monoclinic HfNb2O8Zr (space group Pm) by PBEsol => mean nearest-neighbour (NN) distance of niobium for a coordination number of 7 2.106 Å
monoclinic B4CoFeNi2 (space group Pm), aluminum-for-iron substitution (Al_Fe), 1 in 4 by RPBE => electronic density of states near the Fermi level (within about 0.4 eV) 0.426 states/eV per atom
triclinic CGeSi5Sn (space group P1), neutral germanium antisite on the carbon site (Ge_C), 32-atom cell by r²SCAN => electronic density of states near the Fermi level (within about 0.4 eV) 0.096 states/eV per atom
In4Ga3As7 (space group Cm), neutral In vacancy (site 2 of 4), 42-atom cell by LDA (remark: doubtful: the moment doesn't fit the electron count, so bands are partly filled on this k-mesh) => net spin magnetic moment per cell 0.620 μB, highest spin moment of any atom 0.142 μB
orthorhombic Sn (tin) (space group Cmce), (001) slab, 6.5 Å film by r²SCAN => work function Φ 4.29 eV [experiment: Sn (phase not stated): work function = 4.42 eV (relatively uncertain value, contact potential difference)]
tetragonal O6ScSr2V (space group I4/m), (100) slab, 11.1 Å film by LDA (remark: doubtful: it includes the strain energy of another functional's geometry) => surface energy γ 1.29 J/m²
InGa2SbAs2 (space group P3m1), (11-20) surface, 4.3 Å film by PBE => surface energy γ 0.35 J/m²
InAlGa2O6 (space group R3) by SevenNet-l3i5 (machine-learned potential) => cell volume per atom 10.5 Å³/atom
MgZnO2 (space group Cmmm), (100) surface, 11.8 Å film by r²SCAN => work function Φ 6.04 eV
Cr2ICl2Br3, sheet by HSE06 => computed electronic band gap 2.97 eV
wurtzite gallium(III) phosphide (space group P6_3mc), (10-10) slab, 6.6 Å film by PBE+D3(BJ) (remark: doubtful: it includes the strain energy of another functional's geometry) => surface energy γ 0.92 J/m² [experiment: GaP (zinc-blende, F-43m): surface energy = 1.9 J/m² ((110) face)]
cubic GeMn8Ru4Si3 (space group P-43m) by rev-vdW-DF2 (remark: doubtful) => electronic density of states near the Fermi level (within about 0.4 eV) 0.503 states/eV per atom, highest spin moment of any atom 2.527 μB